First-principles data

compound & case & functional & remark & result \\
\hline
hydroxylated monoclinic HfO2(-111), with 2.3 terminal OH and 2.3 bridging OH per nm² & reaction O-Hf(MeCp)2(OMe)* + H2O → O-Hf(MeCp)2(OH)* + MeOH (co-reactant's ligand exchange; following O-H* + Hf(MeCp)2Me(OMe) → O-Hf(MeCp)2(OMe)* + CH4; the grafted Hf is bonded to one O of the surface), 1.31 nm² cell & r2SCAN+rVV10 & - & Bader charge of the reacting H atom at the transition state 0.65 e \\
hydroxylated (0001) surface of α-Al2O3 with a bridging OH density of 15.3 nm⁻² & reaction O-H* + InMe3 → O-InMe2* + CH4 (first ligand exchange), 1.37 nm² supercell & r2SCAN+rVV10 & - & Bader charge of the reacting H atom at the transition state 0.49 e; Bader charge of the reacting In atom at the transition state 1.47 e; Bader charge of the reacting C atom at the transition state -0.42 e \\
β-Si3N4(0001) bearing 6.0 NH2 groups and 6.0 NH groups per nm² & reaction Hf-N-H* + Ti(NMe2)4 → Hf-N-Ti(NMe2)3* + HNMe2 (next cycle's ligand exchange; following N-H* + HfCl4 → N-HfCl3* + HCl and then N-HfCl3* + NH3 → N-HfCl2(NH2)* + HCl and then N-HfCl2(NH2)* + NH3 → N-HfCl(NH2)2* + HCl and then N-HfCl(NH2)2* + NH3 → N-Hf(NH2)3* + HCl; the grafted Hf is bonded to one N and two NH2 of the surface), 1.50 nm² supercell & r2SCAN+rVV10 & - & Bader charge of the reacting H atom at the transition state 0.46 e; Bader charge of the reacting Ti atom at the transition state 2.12 e \\
amorphous SiO2 with a methylated surface, used as a model of SiOCH, having 2.8 Si-CH3 and 1.4 OH per square nanometer & reaction O-H* + Si(OH)(OtBu)3 → O-Si(OH)(OtBu)2* + tBuOH (Si(OH)(OtBu)3 = tris(tert-butoxy)(hydroxy)silane), surface cell area 1.45 nm² & r2SCAN+rVV10 & one patch of a glass that a learned potential made; the slab may have a lower form & Bader charge of the reacting H atom at the transition state 0.65 e; Bader charge of the reacting Si atom at the transition state 3.32 e \\
hydroxylated m-ZrO2(-111) surface (4.5 bridging OH/nm²) & reaction [C4H8O]H* + Hf(NMe2)4 → [C4H8O]Hf(NMe2)3* + HNMe2 (Hf(NMe2)4 = tetrakis(dimethylamido)hafnium) at a full inhibitor layer of butanal (bound by butanal + H* → C4H9O*; 3.0 per nm²), less one molecule per cell,, surface cell area 1.33 nm² & r2SCAN+rVV10 & an unconfirmed saddle & Bader charge of the reacting H atom at the transition state 0.57 e; Bader charge of the reacting O atom at the transition state -1.21 e; Bader charge of the reacting Hf atom at the transition state 2.45 e; Bader charge of the reacting N atom at the transition state -1.25 e \\
amorphous TiO2 with 4.1 OH per nm² & reaction O-H* + Hf(NMe2)4 → O-Hf(NMe2)3* + HNMe2 (Hf(NMe2)4 = tetrakis(dimethylamido)hafnium) at a full inhibitor layer of bis(dimethylamino)dimethylsilane (bound by SiMe2(NMe2)2 + H* → SiC4H12N* + C2H7N; 2.0 per nm²), less one molecule per cell,, 1.46 nm² cell & r2SCAN+rVV10 & an unconfirmed saddle; one patch of a glass that a learned potential made & Bader charge of the reacting H atom at the transition state 0.61 e; Bader charge of the reacting Hf atom at the transition state 2.46 e; Bader charge of the reacting N atom at the transition state -1.25 e \\